Within CCSD(T)//ωB97X-D3(BJ), the gas-phase ion-pair formation e⁻ + SiH3(OMe) → SiH3⁻ + OCH3⁺ (rearranged) + e⁻ (remark: not checked against measurements) is found to have a thermochemical reaction threshold ΔE(0 K) of 10.50 eV.
*SiF$_{2}$N(CH$_{3}$)$_{2}$ → *N(CH$_{3}$)$_{2}$ + *SiF$_{2}$ on the Si-terminated (112) facet of tetragonal-phase WSi$_{2}$ was studied in RPBE//rev-vdW-DF2, where its energy barrier for the surface reaction from the adsorbed initial state equals 0.53 eV.